Computed values

formula, case, method, shortest C-C bond distance [Å], longest C–C bond length [Å], C–Ti(surf) bond length [Å], vertical distance above the highest heavy atom of the adsorbate-free surface [Å]
TiN(100) (clean surface), "C atom (bonded to 3 C, and to Ti of the surface) of intact adsorbed benzaldehyde, coverage 0.86 per nm²", r²SCAN+rVV10, 1.40, 1.46, 2.60, 2.4